DFT results

We ran LDA on a (110)-oriented RuAl2 surface (I4/mmm) (13.4 Å thick film) and found that its vacuum work function is 4.47 eV.

We ran r²SCAN on a (010)-oriented Ta3CN2 surface (Imm2) (4.5 Å thick film) and found that its vacuum work function is 4.69 eV.